First-principles data

SevenNet-0 (machine-learned potential) predicts that BaPb3O4 (space group I4mm) (-0.75% uniaxial strain along [100]) has a volume per atom of 21.3 Å³/atom.